Simulation summary

bixbyite In2O3 (space group Ia-3), nickel-on-indium substitution, charge +1, on the In site with 6 O at 2.18 Å, atom: In with 6 O at 2.11 to 2.23 Å, 3.8 Å from the defect by DFT (r2SCAN) -> Bader charge of In (ground state) 1.93 e, change in the Bader charge of In (from the perfect crystal) -0.01 e
zinc-blende InP, nitrogen-on-phosphorus substitution, charge 0, atom: In with 1 N at 2.25 Å and 3 P at 2.59 Å, 2.2 Å from the defect by DFT (r2SCAN) -> Bader charge of In (ground state) 0.96 e, change in the Bader charge of In (from the perfect crystal) 0.14 e